With DFT (r2SCAN), we obtain for Mo2IrB2 (space group Pnnm) a K_0 of 326 GPa.
With DFT (r2SCAN), we obtain for PbTiTeO6 (space group Pna21) a K_0 of 137 GPa.
Calculations on Ti2InP (space group P63/mmc, #194) with DFT (r2SCAN) yield a K_0 of 105 GPa.
With DFT (r2SCAN), we obtain for LaMo6Se8 (space group R-3) a K_0 of 74 GPa.
Calculations on MnBe2 (space group P63/mmc, #194) with DFT (r2SCAN) yield a K_0 of 104 GPa.
Calculations on KIn4SnTe6 (space group P-3m1) with r2SCAN+rVV10 yield a K_0 of 41 GPa.
With DFT (r2SCAN), we obtain for TaO(PO4) (space group Imm2, #44) a K_0 of 176 GPa.
Calculations on NiBeP (space group F-43m, #216) with DFT (r2SCAN) yield a K_0 of 169 GPa.
Calculations on KAuH3 (space group P4/mbm) with r2SCAN+rVV10 yield a K_0 of 21 GPa.
Calculations on Cs2ZrBi2 (space group Ibam) with DFT (r2SCAN) yield a K_0 of 14 GPa.
Calculations on Zr10Ir9AuGe2Sb8 (space group Cm) with r2SCAN+rVV10 yield a K_0 of 163 GPa.
Calculations on KBa3Hf2Nb2O12 (space group P-4m2, #115) with DFT (r2SCAN) yield a K_0 of 179 GPa.
With DFT (r2SCAN), we obtain for Ca3Al2TiSn2O12 (space group I41/acd) a K_0 of 135 GPa.
Calculations on Cs6Rb2AuTl6In5 (space group R-3c, #167) with r2SCAN+rVV10 yield a K_0 of 13 GPa.
With r2SCAN+rVV10, we obtain for KMoSbO5 (space group P21/c, #14) a K_0 of 31 GPa.
With r2SCAN+rVV10, we obtain for CdP (space group Pbca, #61) a K_0 of 71 GPa.
With r2SCAN+U, we obtain for calcite-type VBO3 (space group R-3c, #167) a K_0 of 204 GPa.
Calculations on (OF2)(PF5) (space group P-1, #2) with r2SCAN+rVV10 yield a K_0 of 11 GPa.
With DFT (r2SCAN), we obtain for IrSi3As3 (space group P21, #4) a K_0 of 115 GPa.
With DFT (r2SCAN), we obtain for Ti3MoC4 (space group I4/mmm, #139) a K_0 of 290 GPa.
With r2SCAN+rVV10, we obtain for RhPS (space group Pca21) a K_0 of 177 GPa.
Calculations on AlSbO4 (space group Cmm2, #35) with DFT (r2SCAN) yield a K_0 of 223 GPa.
With DFT (r2SCAN), we obtain for In2Al2Bi3As (space group Cmm2, #35) a K_0 of 45 GPa.
With DFT (r2SCAN), we obtain for ThScGe2 (space group Pmmn) a K_0 of 86 GPa.